Calculated properties

formula  space group  case  method  remark  result
ZB GaAs  -  N_{As}-H_{i} pair, net spin 1 μB at charge 0 and 0 μB at charge -1, in a metastable form at charge 0  HISS  one vibration describes it poorly; such values missed their lab check  effective phonon energy (charge 0, along the 0/-1 configuration coordinate) 17 meV; Huang Rhys factor (charge -1, from the geometry of charge 0) 38; effective phonon energy (charge -1, along the 0/-1 configuration coordinate) 21 meV
Sc2O3 with an amorphous structure  -  one He atom, at one cell's lowest site, centred 2.08 Å from the nearest atom of the undisturbed glass, closest contact He to O 2.51 Å  rev-vdW-DF2 on r2SCAN+rVV10 geometries  not checked against measurements; a learned potential made the glass; bonds of the glass change  solution energy (from the free gas, negative if bound) 0.28 eV
bare a-Al2O3 surface  -  Si atom (in C3H9Si; bonded to 3 C, and to O of the surface) of reacted SiMe3Cl (split into C3H9Si (on O) and Cl (on Al)), coverage 0.90 per nm²  HSE06 ΔSCF on r2SCAN+rVV10 geometries  not checked against measurements; one small patch, and a learned potential made the glass; other products may be lower  core-level Si 2p3/2 binding-energy shift (relative to Si bonded to 3 C and Cl in gaseous SiMe3Cl) -0.27 eV
4H-SiC  -  point defect Al_{Si}, 4H polytype, charge 0, spin 1/2, on the hexagonal site of Si, about C1 symmetry, nucleus: C with 4 Si at 1.89 to 1.90 Å, 6.25 Å from the atom with the most spin  PBEsol on HSE06 geometries  the cell is far too small for this state; sensitive to the k-mesh  net spin on the atom (in its Voronoi cell) 0.034 electrons
gas-phase reaction between HfF4 and SiF2 yielding the insertion product Hf(SiF3)F3  -  -  transition-state theory with Eckart tunneling on CCSD(T)//ωB97X-D3(BJ)  the same calculation in ωB97M-V missed its lab check on rates; a lower saddle may exist; part of the path wasn't followed, so the barrier may be higher; a far lower saddle may exist; overstated, as the saddle lies below the reactants; may be far slower at low pressure; another path may be far faster; its basis overbinds saddles with such heavy atoms, so the barrier is probably too low  log10 of the rate constant in cm³ molecule⁻¹ s⁻¹ (100 °C, high-pressure limit) -13.4; log10 of the rate constant in cm³ molecule⁻¹ s⁻¹ (200 °C, high-pressure limit) -13.4; log10 of the rate constant in cm³ molecule⁻¹ s⁻¹ (300 °C, high-pressure limit) -13.4; log10 of the rate constant in cm³ molecule⁻¹ s⁻¹ (400 °C, high-pressure limit) -13.4
reaction Si3H8* → SiH3SiH2* + SiH3* on Si-terminated NbSi2(10-12) precovered with 7.8 CH3 per nm²  -  1.53 nm² cell  harmonic transition-state theory on r2SCAN+rVV10//rev-vdW-DF2  the same calculation in rev-vdW-DF2 missed its lab check on clean surfaces' barriers; the surface itself rearranges; the layer rearranges into a higher form than its reference, and a lower one may exist; the saddle has no imaginary mode on a rigid slab; may include a further rebuilding of the surface; further bonds break past the saddle  log10 of the backward rate constant in s⁻¹ (300 °C, per site at unit coverages) -1.5
amorphous indium zinc oxide with an atomic In:Zn ratio of 1:3  -  Zn atom (bonded to 4 O; 2.76 Å from the defect) at an O vacancy holding one H (charge -1; as H on metal; the missing O was bonded to 2 In and 2 Zn; nearest metals Zn at 1.9 Å, In at 1.9 Å, Zn at 2.1 Å, In at 2.4 Å and Zn at 2.7 Å)  LAK on r2SCAN geometries  such values missed their lab check; a learned potential made the glass; it may ionize in a larger cell; metals trap two of the electrons, and in HSE06 such forms are almost never as stable as charge +1  quadrupole coupling C_Q of ⁶⁷Zn 7.4 MHz
Si(NH2)F2-NHSiH3 cluster model of silicon nitride at the fourth transition state of its aqueous Si-N bond cleavage by H2PO4⁻  -  3 further explicit waters, etchant at 1 mol/L, associative path; at this point: 2 H transfers  ωB97M-V/SMD//B3LYP-D4  -  Si-N Wiberg bond order (bond to the leaving group) 0.46; intrinsic atomic orbital charge on the central Si 1.88 e; intrinsic atomic orbital charge on the leaving N -0.93 e
surface reaction AlH(CH3)2(a) → AlH(CH3)(a) + CH3(a) on Al-terminated RuAl(100) with F preadsorbed at 13.0 atoms nm⁻²  -  1.07 nm² cell  harmonic transition-state theory on rev-vdW-DF2  this method missed its lab check on clean surfaces' barriers; the surface itself rearranges; the barrier may be too high, as the path starts above the reactants' lowest state; the saddle has no imaginary mode on a rigid slab; the layer rearranges into a higher form than its reference, and a lower one may exist; the saddle is mainly another motion than the bond's breaking  log10 of the forward rate constant in s⁻¹ (200 °C) -1.9; log10 of the forward rate constant in s⁻¹ (300 °C) 0.3; log10 of the forward rate constant in s⁻¹ (400 °C) 1.8
S grain-boundary diffusion in the Σ = 11 (113)[1-10] symmetric tilt GB of FCC Ir  -  -  GGA-PBEsol  the same calculation in r2SCAN missed its lab check  segregation energy from its most stable site in bulk Ir (negative if bound) -0.88 eV
monoclinic HfO2  -  Sr_{Hf}-Li_{i} pair, charge -1, atom: O with 1 Li at 1.92 Å, 3 Hf at 2.15 to 2.24 Å and 1 Sr at 2.51 Å, 1.9 Å from the defect  HSE06 ΔSCF on r2SCAN geometries  such values missed their lab check  core-level O 1s binding-energy shift (relative to the same site in the perfect crystal) -0.51 eV; core-level O 1s binding-energy shift (relative to the mean over O's sites in the perfect crystal) -0.25 eV
isolated Au adatom on the bare RuO2(110) surface  -  -  rev-vdW-DF2  the same calculation in r2SCAN+rVV10 missed its lab check on metal adatoms  adsorption energy from the free atom (negative if bound) -1.845 eV
periclase (MgO)  -  Li_{Mg}-Na_{Mg} pair, charge 0, spin 1, about C2v symmetry, nucleus: Mg with 6 O at 2.07 to 2.15 Å, 2.15 Å from the atom with the most spin, mean of 4 alike  DD-PBE0 on HSE06 geometries  HSE06, which gave the structure, may spread the hole too far  quadrupole coupling eQVzz/h of ²⁵Mg 3.95 MHz; net spin on the atom (in its Voronoi cell) -0.006 electrons
Nb2O5 with an amorphous structure  -  reaction Nb-O + H2 → Nb-H + H-O of one molecule with one Nb-O bond, at one 1.89 Å bond picked as typical, with the attacked Nb bonded to 7 O, and the leaving O to 2 Nb at an angle of 139° to the bond  PBE0-D3(BJ) on r2SCAN+rVV10 geometries  not checked against measurements; a learned potential made the glass; the search is unsure in glasses with a metal  energy of the molecule beside the bond before it reacts (relative to the free gas and the empty glass) 0.00 eV
cleavage of the Ga–O bond by HCl in water for the GaF2(H2O)-OGa(OH)2(H2O) cluster model of Ga2O3  -  3 further explicit waters, etchant at 1 mol/L, its parts already together, a path on which the metal first binds the new group  ωB97M-V/SMD//B3LYP-D4  this method missed its lab check; includes the metal's uptake of water; the metal may hold too few waters; forms with a further bridge, which can be much lower, were left out  electronic energy of the reactant complex relative to the separated reactants -140.5 kJ/mol; electronic energy of the first transition state relative to the separated reactants (Ga-Cl forms) -102.5 kJ/mol; electronic energy of the intermediate relative to the separated reactants (with the bond whole and a new group other than water on the metal) -142.7 kJ/mol; electronic energy of the second transition state relative to the separated reactants (Ga-O breaks) -112.7 kJ/mol
vacancy-compensated Mg-doped Hf0.25Zr0.75O2 in the antipolar Pbca structure, 6.25% Mg on cation sites, 3.12% V_O on O sites  -  stress-free, one quasi-random Zr23Hf7Mg2O62 cell  DFT-LDA  not checked against measurements  shortest edge of the pseudocubic cell 4.983 Å; middle edge of the pseudocubic cell 5.050 Å; longest edge of the pseudocubic cell 5.158 Å
wurtzite CdS  P63mc  point defect Re_{Cd}  r2SCAN+rVV10 with HSE06 band edges  -  zero phonon line (electron capture at charge +2) 1.25 eV; relaxation energy (electron capture at charge +2) 0.24 eV; mean phonon energy (electron capture at charge +2) 28 meV; lower bound on the Huang Rhys factor (electron capture at charge +2) 8.6; classical barrier to nonradiative capture (electron capture at charge +2) 1.06 eV; emission width at 300 K (electron capture at charge +2) 0.27 eV
wurtzite AlN  P63mc  C_{N}-Y_{Al} pair, in its lowest form at each charge  r2SCAN meta-GGA  the pair may not be bound; not checked against measurements  lowest principal value of the elastic dipole (positive if it expands the crystal) (charge -1, Fermi level at the valence band top) 7.1 eV; middle principal value of the elastic dipole (positive if it expands the crystal) (charge -1, Fermi level at the valence band top) 29.8 eV; highest principal value of the elastic dipole (positive if it expands the crystal) (charge -1, Fermi level at the valence band top) 29.8 eV
AlI3(ads) → AlI2(ads) + I(ads) on Al-terminated Al3Ti(110), N(CH3)2-precovered at 3.6 nm⁻²  -  1.4 nm² cell  rev-vdW-DF2  this method missed its lab check on clean surfaces' barriers; the barrier may be too high, as the path starts above the reactants' lowest state; the saddle has no imaginary mode on a rigid slab; the layer rearranges into a higher form than its reference, and a lower one may exist  energy of the transition state relative to the gas-phase reactant -0.40 eV; energy of the transition state less that on the clean surface, both relative to the gas 2.03 eV
amorphous oxide with a metal composition of In:Ga:Zn = 2:1:2  -  Zn atom (bonded to 4 O; 2.67 Å from the defect) at an O vacancy holding two H (charge +2; as one H on metal and a hydroxyl; the missing O was bonded to 2 In and 1 Zn; nearest metals In at 1.8 Å, Zn at 2.5 Å, Zn at 2.7 Å, In at 2.8 Å and Zn at 3.2 Å)  r2SCAN meta-GGA  not checked against measurements; a learned potential made the glass; the structure isn't a minimum in HSE06; includes a lasting rearrangement of the glass; without the cell's charged background, about 0.2 eV higher per unit of positive charge; with the core hole its sign may differ  initial-state Zn 1s binding-energy shift (relative to its element's mean in the defect-free film) 0.34 eV; initial-state Zn 1s binding-energy shift (relative to the same atom without the defect) 0.08 eV
Si(110) surface with each topmost Si atom bonded to one H atom  -  etch step (*Si)(*SiH)Si(OH)2 + H2O(g) → (*Si)Si(OH)3 + *SiH2 (H2O breaking the Si-Si chain bond; once the site has reacted with 1 H2O), 1.25 nm² cell  r2SCAN+rVV10  -  change in the cell's outward dipole (at the transition state, from the surface before the step) 0.06 e Å; Hirshfeld charge of the reacting O atom (at the transition state) -0.17 e; Hirshfeld charge of the reacting H atom (at the transition state) 0.05 e; change in the cell's outward dipole (with the products adsorbed, from the surface before the step) 0.13 e Å
single-layer Al2Te3 with an α-In2Se3-type structure  -  relaxed from a polar start, fourfold metal below and sixfold above  r2SCAN+rVV10  not checked against measurements  shortest Al-Te distance (Al with 4 neighbors) 2.54 Å; longest Al-Te distance (Al with 4 neighbors) 2.67 Å; shortest Al-Te distance (Al with 6 neighbors) 2.73 Å; longest Al-Te distance (Al with 6 neighbors) 2.91 Å
formation of Si(OH)4 and SiH2(SiH3)2 from H2O and Si(OH)3(SiH(SiH3)2) in an aqueous medium  -  undissociated molecules at 1 mol/L in pure water, no explicit solvent  PBE0-D3(BJ)/SMD//B3LYP-D4  checked against only a few measurements  Gibbs energy of reaction at 25 °C -100.6 kJ/mol
the aqueous cleavage of the Si-Si bond of SiF3-SiH2SiH3 (a cluster model of silicon) by HF2⁻  -  3 further explicit waters, etchant at 1 mol/L, an alternative to the lowest path found, associative path  ωB97M-V/C-PCM//B3LYP-D4  this method missed its lab check; rough, as a constrained structure stands in for a saddle  Gibbs energy barrier at 25 °C (largest rise from the reactants or any minimum reached first) 62.1 kJ/mol
acidic hydrolytic scission of Ge-H in the SiGe cluster model Ge(SiH3)3-H by H3O⁺ in water  -  3 further explicit waters, etchant at 1 mol/L, direct path with no adduct  ωB97M-V/SMD//B3LYP-D4  this method missed its lab check; the change with temperature is unreliable; ωB97M-V's barriers for Ge and SiGe are far above those from measured etch rates  Gibbs energy barrier at 80 °C (largest rise from the reactants or any minimum reached first) 160.2 kJ/mol; log10 of the Eyring rate per bond in s⁻¹ (80 °C, 1 mol/L of etchant) -10.8; Gibbs energy barrier at 160 °C (largest rise from the reactants or any minimum reached first) 173.3 kJ/mol; log10 of the Eyring rate per bond in s⁻¹ (160 °C, 1 mol/L of etchant) -7.9
inward nitrogen diffusion at ZrSi2(021) (Si-terminated)  -  axes c < a < b, the most weakly bound atom of an adsorbed layer of 4.9 N atoms/nm² (3 per cell), with the others left on the surface, from its most stable site up to 2.58 Å deep to that 2.58 to 5.16 Å deep  rev-vdW-DF2 + harmonic transition-state theory  not checked against measurements; a lower route may have been missed  log10 of the rate constant in s⁻¹ (200 °C) -12.1; log10 of the rate constant in s⁻¹ (300 °C) -7.7; log10 of the rate constant in s⁻¹ (400 °C) -4.6
oxygen vacancy near the HfO2/GaN(0001) interface  -  1.9 Å into the amorphous HfO2 from interface 2, the N face, (000-1), of GaN against HfO2, at a site bonded to 2 Hf, Fermi level at the VBM of GaN, against O2 molecules  r2SCAN meta-GGA  one site in one model; a nearby site is lower; a lower state of another sort isn't counted; includes a wider rearrangement of the stack; not converged with the cell's size; a lower structure may be missing; not checked against measurements  formation energy (charge +2) 1.10 eV
clean Pt(111)  -  band of the Mo-O stretch of O bonded to Mo (one mode per cell) at the reacting site after the step MoO2Cl2 → MoO2Cl* + Cl*, 1.1 nm² cell  GGA-PBEsol  the product may have lower forms  mean length of the stretching bonds 1.683 Å
post-reactive complex in the gas-phase reaction of Ir(CH3O)2F4 with CH3OH to give Ir(CH3O)3F3 and HF  -  quartet  PW6B95-D3(BJ)//ωB97X-D3(BJ)  not checked against measurements; strong spin-orbit coupling is left out  enthalpy at 298 K relative to the separated reactants -65.8 kJ/mol
H2O2-driven scission of the Hf–O bond of Hf(OH)3–OAl(OH)2(H2O), a cluster model of doped or mixed HfO2, in aqueous solution without O–O scission  -  3 further explicit waters, etchant at 1 mol/L, an alternative to the lowest path found, a path on which the metal first binds the new group  ωB97M-V/SMD//B3LYP-D4  this method missed its lab check; the metal has fewer neighbors than in many solids, so may react far more easily than its film; the metal may hold too few waters; ωB97M-V's barriers on metals are below measured ones; forms with a further bridge, which can be much lower, were left out  Gibbs energy barrier at 25 °C (largest rise from the reactants or any minimum reached first) 52.6 kJ/mol
protolytic elimination of CH4 from Sn(CH3)(OH)3 + H2O to form Sn(OH)4 in the gas phase  -  -  PBE0-D3(BJ)//ωB97X-D3(BJ)  the same calculation in ωB97M-V missed its lab check on activation energies  activation enthalpy at 298 K (from separated reactants, singlet path) 119.2 kJ/mol
P–O bond cleavage in PO(OH)2-OPO(OH)2 (a cluster model of phosphosilicate glass) by H3PO4 in aqueous solution  -  3 further explicit waters, etchant at 1 mol/L, associative path  r2SCAN-D4/SMD//B3LYP-D4  this method missed its lab check  Gibbs energy barrier at 25 °C (largest rise from the reactants or any minimum reached first) 109.9 kJ/mol; log10 of the Eyring rate per bond in s⁻¹ (25 °C, 1 mol/L of etchant) -6.5